DFT results

Task: estimate the RPBE//r²SCAN+rVV10 result for an inhibitor layer of 1,2,4-triazole (bound by triazole → C2H3N3*) on bare Ru(0001) slab (A = 1.57 nm² per cell) (remark: r2SCAN+rVV10 missed its lab check on layers' densities and losses).
Answer: saturated surface coverage, with filling stopped when sites run out or the energy gain per further molecule is more than 1.6 eV below that of the first 4.4 molecules per nm²

Task: estimate the optB88-vdW//r²SCAN+rVV10 result for an inhibitor layer of aniline (bound by aniline → C6H6N* + ½ H2) on bare Cu(100) (1.01 nm² cell) (remark: r2SCAN+rVV10 missed its lab check on layers' densities and losses).
Answer: saturated surface coverage, with filling stopped when sites run out or the energy gain per further molecule is more than 0.6 eV below that of the first 3.9 molecules per nm²

Q: What does optB88-vdW//r²SCAN+rVV10 give for an inhibitor layer of isopropanol (bound by iPrOH + OH* → C3H7O* + H2O) on methylated amorphous SiO2 (a model of SiOCH), with 2.8 Si-CH3 and 1.4 OH per nm² (1.45 nm² cell) (remark: r2SCAN+rVV10 missed its lab check on layers' densities and losses; another form might fill its gaps; one patch of a glass that a learned potential made; the slab may have a lower form; this layer may not form)?
A: The saturated surface coverage, with filling stopped when sites run out or the energy gain per further molecule is more than 0.5 eV below that of the first is 0.7 molecules per nm².

Q: What does optB88-vdW//r²SCAN+rVV10 give for an inhibitor layer of CF3COOH (bound by CF3COOH + OH* → C2O2F3* + H2O) on a-HfO2 with a surface OH coverage of 6.7 per nm² (A = 1.19 nm² per cell) (remark: r2SCAN+rVV10 missed its lab check on layers' densities and losses; one patch of a glass that a learned potential made)?
A: The saturated surface coverage, with filling stopped when sites run out or the energy gain per further molecule is more than 1.0 eV below that of the first is 4.2 molecules per nm².